| Compound | Space group | System | Theory | Remark | Result | experimental value |
|---|---|---|---|---|---|---|
| Ce2ZrN3 | P-3m1 | - | DFT (r2SCAN) | the magnetic order is undecided | largest local moment 0.39 Bohr magnetons; saturation magnetic polarisation J_s 0.00 T; absolute spin polarisation at the Fermi level 0.00 %; energetic preference for ferromagnetism over the lowest-lying alternative ordering -3 meV per magnetic atom | - |
| TbNiGe | Pnma | (101) surface | RPBE | - | *CO adsorption energy ΔE from RPBE -1.67 eV | - |
| BaSr11Fe8O24(001) surface | C2/m | - | r2SCAN+U | - | ionization energy 4.23 eV | - |
| CoNi5Cu5ZnH6 | Pmmm | - | DFT (r2SCAN) | - | largest local moment 1.49 Bohr magnetons; saturation magnetic polarisation J_s 0.00 T; absolute spin polarisation at the Fermi level 0.00 %; energetic preference for ferromagnetism over the lowest-lying alternative ordering -79 meV per magnetic atom | - |
| Mg3As2 | I-42d | - | DFT (r2SCAN) | - | r2SCAN electronic dielectric constant 7.05 | - |
| Ca3TeO6 | R3 | - | DFT (r2SCAN) | - | volume per atom 13.4 A^3/atom | - |
| Ga2S3 | P42nm | - | HSEsol | - | theoretical electronic band gap 3.33 eV | Ga2S3 (α): optical gap = 3.42 eV (77 K) |
| Ba4Sr4Ca4H5F19 | P-42m | - | hybrid DFT (HSE06) | - | theoretical smallest direct band-gap energy E_g,dir 4.07 eV; theoretical energy gap including spin-orbit interaction 4.07 eV; D_calc 3.95 g/cm3; signed distance to the hull of all other phases (positive above) 41 meV per atom | - |
| LuCu3O6 | C2/m | (001) surface, slab: large | the study of adsorption in HSE06+D4 (starting from r2SCAN's structures) | - | ΔE_ads(OH) at the HSE06-D4 level 1.43 eV | - |
| PbMn2O6 | P-31m | - | hybrid DFT (HSE06) | - | theoretical smallest direct band-gap energy E_g,dir 2.31 eV; theoretical energy gap including spin-orbit interaction 2.20 eV | - |
| Hg3As4O12I2(001) surface | P-1 | - | r2SCAN+rVV10 | - | surface energy σ 0.10 J m⁻² | - |
| Sc2Si2O7 | P4_32_12 | - | hybrid DFT (HSE06) | - | theoretical smallest direct band-gap energy E_g,dir 6.59 eV | - |
| NiAs-type MgSe | - | - | hybrid DFT (HSE06) | - | theoretical smallest direct band-gap energy E_g,dir 3.42 eV | MgSe (zincblende, F-43m): band gap = 4.0 eV |
| Mg6OsTe35O78 | P1 | - | DFT (r2SCAN) | - | volume per atom 14.3 A^3/atom | - |
| ScGaSiO5 | Pnma | - | DFT (r2SCAN) | - | D_calc 3.77 g/cm3; signed distance to the hull of all other phases (positive above) 48 meV per atom; cohesive energy of the solid 6.19 eV/atom | - |
| MgCdZn2Se4 | R3m | - | r2SCAN+rVV10 | - | E_form -0.93 eV/atom | - |
| Th7Sc3Pt7Au3Pb7Sn3 | R3m | - | HSE06 with spin-orbit coupling | - | theoretical electronic band gap 0.44 eV | - |
| Ca2PtTiSi2O10 | Pc | neutral vacant O site, O-rich | DFT (r2SCAN) | - | formation energy 2.11 eV | - |
| NbCuSi | Pnma | - | DFT (r2SCAN) | - | D_calc 7.33 g/cm3; signed distance to the hull of all other phases (positive above) 23 meV per atom; cohesive energy of the solid 5.50 eV/atom; DOS at E_F 0.11 per eV per atom | - |
| GeTeSe | Cc | - | r2SCAN+rVV10 | - | bulk modulus B_0 19 GPa | - |
| Mg30ZnFeO32 | P4/mmm | - | r2SCAN+U | - | E_form -2.95 eV/atom | - |
| NiTeO3 | P6_3 | start: r²SCAN | DFT (r2SCAN) | - | band gap of the r2SCAN starting point for G0W0 2.64 eV | - |
| PdGe11O24 | C2 | gap: own, wavelength: 589, thickness: 500 | DFT (r2SCAN) | - | theoretical optical absorption edge minus bandgap 0.12 eV; theoretical Kane energy parameter of the lowest vertical band-to-band transition 0.00 eV; index of refraction n for 589 nm light 2.13; optical birefringence at 589 nm 0.061 | - |
| pyrite-type CdO2 | - | - | hybrid DFT (HSE06) | - | E_form -0.52 eV/atom | - |